First-principles data

With r2SCAN+D3(BJ), we obtain for HfTiSnS6 in R-3, no. 148 (under uniaxial strain of +2.25% in the [11-20] direction) a volume of 22 Å³ per atom.
Calculations on Cd4HgZnS6 in P3m1, no. 156 with DFT-PBEsol yield an energy of formation of -0.6 eV per atom.
With HSEsol, we obtain for Be2Hg3Se2Te3 in R3m a calculated smallest direct gap of 0.354 eV.
Calculations on W5Mo4 in I4/mmm (+4.5% uniaxial strain along [110]) with DFT-r2SCAN yield a lattice constant a of 9.636 Å, a lattice constant c of 3.141 Å, a density of 14.87 g/cm³, a mean distance to the nearest neighbour of 2.704 Å, a shortest distance from W to its first shell of neighbours of 2.704 Å and a longest distance from W to its first shell of neighbours of 2.817 Å.
With HSE12s, we obtain for CaPdAl6 in P4/mmm, no. 123 a density of states within about 0.2 eV of the Fermi level of 0.248 states/eV per atom.
Calculations on Ta3VRh2 in Fmm2, no. 42 with HISS yield a calculated band gap of 0.0 eV.
Calculations on KGaTe2 in I-42d, no. 122 with GW (G0W0@HSE06) yield a calculated band gap of 2.7 eV.
Calculations on Al2TaC2 in Immm, no. 71 (at a pressure of 4.5 GPa) with DFT-PBEsol yield a density of states within about 0.2 eV of the Fermi level of 0.380 states/eV per atom.